Calculated properties

compound, system, functional, remark, result
Mo(110) under a methylated silica monolayer that faces it with 4 metal-bound oxygens per Si8O12 cell, a model of a low-k dielectric, rev-vdW-DF2, not checked against measurements; an idealized interface, energy gained as the hydroxylated monolayer bonds to the metal and releases H2 (positive if favorable) 1.083 J/m²
amorphous oxide of Ga and Zn in the atomic ratio 5:1, "Ga atom (neighbours O at 1.91, 1.92, 2.00 and 2.02 Å; nearest metal Ga at 2.87 Å; 1.79 Å from the defect) with the most spin in its sphere at an O vacancy (charge +1; the missing O was bonded to 2 Ga and 1 Zn; nearest metals Ga at 1.8 Å, Ga at 2.1 Å, Zn at 2.4 Å, Ga at 2.8 Å and Ga at 3.2 Å)", HSE06 on r²SCAN geometries, a learned potential made the glass; this form is never the stable one in HSE06, s-orbital spin population in the atom's PAW sphere 0.131 electrons; p contribution to the atom's net spin in its projector augmented-wave (PAW) sphere 0.069 electrons; d spin density integrated over the atom's PAW sphere 0.008 electrons
Cd-doped monoclinic HfO2 (P21/c) with Cd on 6.25% of cation sites and charge-compensating vacancies on 3.12% of O sites, "zero pressure, one Hf30Cd2O62 SQS", r²SCAN+rVV10, not checked against measurements, ΔE relative to the polar Pca2_1 phase -31.7 meV per formula unit
"AlN (wurtzite, P6_3mc)", "(0001) thin film, -1% epitaxial strain, lowest unconstrained path found for ferroelectric switching of 48 f.u.", HSE06 on r²SCAN+rVV10 geometries, -, calculated E_g (at the transition state) 5.31 eV